{"compound": "rhombohedral Ga4BAs5", "space_group": "R3m", "system": "-1% axial strain in the [11-20] direction", "method": "DFT-PBEsol", "lowest zone-center optical phonon frequency (negative if imaginary) [cm⁻¹]": 45.04}
{"compound": "monoclinic Rb2CaSnO4", "space_group": "P2/m", "method": "r2SCAN+D3(BJ)", "E_f [eV per atom]": -2.14}
{"compound": "Ag8Al", "space_group": "I4/mmm", "method": "rev-vdW-DF2", "remark": "doubtful: it includes the strain energy of another functional's geometry", "E_f [eV per atom]": -0.02}
{"compound": "trigonal Mg2Zn2SSe3", "space_group": "P3m1", "system": "+2% axial strain in the [11-20] direction", "method": "DFT-PBEsol", "volume per atom [Å³ per atom]": 23.5}
{"compound": "tetragonal Cu2MgSiTe4", "space_group": "I-4", "method": "DFT-HSE06", "volume per atom [Å³ per atom]": 28.1}
{"compound": "trigonal B6P2AsSb3", "space_group": "P3m1", "method": "GW (G0W0 from r2SCAN)", "calculated smallest direct gap [eV]": 1.447}
{"compound": "triclinic Sr2In2Al2Te5Se3", "space_group": "P1", "method": "DFT-PBEsol", "bulk modulus K [GPa]": 27}
{"compound": "tetragonal BaCd2Sb", "space_group": "P4mm", "system": "with the lattice vectors of BaIn2Sb", "method": "DFT-PBEsol", "basal-plane resistivity scaling figure of merit (ρ0λ) [10⁻¹⁶ Ω m²]": 24.35, "ρλ product along [001] [10⁻¹⁶ Ω m²]": 30.47}
{"compound": "rhombohedral La2Pd3Ge", "space_group": "R-3m", "method": "vdW-DF-cx", "remark": "doubtful: it includes the strain energy of another functional's geometry", "E_f [eV per atom]": -0.82}
{"compound": "monoclinic In3SiCN3", "space_group": "Pm", "method": "DFT-r2SCAN", "reciprocal of the direction-averaged inverse hole effective mass [m_0]": 0.355}
{"compound": "HgMg3Te3Se", "space_group": "Pm", "method": "DFT (LDA)", "longitudinal sound speed in the polycrystalline material [km/s]": 3.469, "shear sound speed (polycrystalline) [km/s]": 1.636, "Debye temperature ΘD from the average sound velocity [K]": 175.0}
{"compound": "trigonal HfNb2Si2C5", "space_group": "P3m1", "method": "DFT-PBEsol", "bulk modulus K [GPa]": 194}
{"compound": "MgCdZn2", "space_group": "Cmmm", "method": "MACE-MPA-0 (machine-learned potential)", "E_f [eV per atom]": 0.00}
{"compound": "Hf2SSeTe2", "space_group": "Pm", "method": "HSE06+D3(BJ)", "E_f [eV per atom]": -1.33}
{"compound": "tetragonal SrTiPt2Sn", "space_group": "I-4m2", "method": "DFT-HSE06", "calculated bandgap energy [eV]": 0.00}
{"compound": "WP2", "space_group": "Cmc21", "system": "-2% biaxial strain in the (001) plane", "method": "DFT-r2SCAN", "lowest zone-center optical phonon frequency (negative if imaginary) [cm⁻¹]": 169.0}
{"compound": "monoclinic Ba4Ag2AsP", "space_group": "P2/m", "method": "DFT-PBEsol", "calculated smallest direct gap [eV]": 0.653}
{"compound": "trigonal Nb3Se2Te4", "space_group": "P3m1", "method": "DFT (LDA)", "mean density of states in a window of roughly ±0.2 eV centred on EF [states/eV per atom]": 1.017}
{"compound": "triclinic HgAl2SeTe3", "space_group": "P1", "method": "optPBE-vdW", "reciprocal of the direction-averaged inverse hole effective mass [m_0]": 0.291}
{"compound": "monoclinic Ca2SiF8", "space_group": "C2/m", "method": "SevenNet-0 (machine-learned potential)", "E_f [eV per atom]": -3.55}
{"compound": "Mg2InNbO6", "space_group": "R3", "system": "on the lattice of Mg2LaNbO6", "method": "HISS", "calculated bandgap energy [eV]": 5.71}
{"compound": "orthorhombic VWIr2", "space_group": "Cmmm", "method": "optB86b-vdW", "E_f [eV per atom]": -0.39}
{"compound": "cubic Rb2HgZnF6", "space_group": "Fm-3m", "method": "DFT-r2SCAN", "remark": "doubtful", "reciprocal of the direction-averaged inverse hole effective mass [m_0]": 0.965}
{"compound": "cubic La3AlS", "space_group": "Pm-3m", "method": "r2SCAN-L", "E_f [eV per atom]": -0.87}